Calculated properties

| crystal | space group | system | theory | result |
|---|---|---|---|---|
| V2AlC | P63/mmc | interstitial B, most stable site, B next to 3 Al and 3 V | DFT-r2SCAN | B LVM energy (lowest of 3 modes, fixed host) 23 meV; B vibrational energy ħω (middle of three modes, frozen host lattice) 77 meV; highest of the three localised-mode energies of boron (frozen host) 77 meV |
| TiAlN2 | I41/amd | B migration by the interstitial mechanism, on the way B takes a site of N and pushes that atom out, at the highest saddle for diffusion in three dimensions, B next to 2 N and 1 Al | DFT-r2SCAN | energy ħω of the lower of the two B modes transverse to the diffusion path (frozen lattice) 53 meV; ħω of B (stiffer of two modes perpendicular to the path, fixed host) 125 meV |